Computed values

ordered Al0.5In0.5P (P-4m2)
functional: GFN1-xTB (tight binding)
ΔH_mix relative to AlP (F-43m) and InP (F-43m): -193.2 meV atom⁻¹